Computed values

In6SnTe10 (indium tin telluride) (C2, #5) | r²SCAN+rVV10 | formation energy from the elements -0.40 eV atom⁻¹
monoclinic GeAs (C2/m) | r²SCAN+rVV10 | bulk modulus (K) 23.4 GPa